First-principles data

cubic MnNbF6 [Fm-3m] by r2SCAN+U -> Vzz at the Mn nucleus 3.25 ×10²¹ V/m², manganese electric field gradient (EFG) asymmetry parameter 0.00, Mn NQCC (absolute value) 26.0 MHz, highest-frequency Mn NQR line 7.79 MHz, Vzz at the Nb nucleus 12.2 ×10²¹ V/m², niobium electric field gradient (EFG) asymmetry parameter 0.00
tetragonal FeRh4Zn2Ge [P4/mmm] by DFT-r2SCAN -> Vzz at the Fe nucleus 1.04 ×10²¹ V/m², iron electric field gradient (EFG) asymmetry parameter 0.00, Vzz at the Rh nucleus 1.45 ×10²¹ V/m², rhodium electric field gradient (EFG) asymmetry parameter 0.03, Vzz at the Ge nucleus 0.26 ×10²¹ V/m², germanium electric field gradient (EFG) asymmetry parameter 0.00
triclinic MgMo3S4 [P-1] by DFT-r2SCAN -> Vzz at the Mg nucleus -1.93 ×10²¹ V/m², magnesium electric field gradient (EFG) asymmetry parameter 0.67, Mg NQCC (absolute value) 9.28 MHz, highest-frequency Mg NQR line 2.59 MHz
tetragonal Mg3Rh2Pd [P4/mmm] by DFT-r2SCAN -> Vzz at the Rh nucleus 0.38 ×10²¹ V/m², rhodium electric field gradient (EFG) asymmetry parameter 0.00, Vzz at the Pd nucleus -3.52 ×10²¹ V/m², palladium electric field gradient (EFG) asymmetry parameter 0.00, Pd NQCC (absolute value) 56.1 MHz, highest-frequency Pd NQR line 16.8 MHz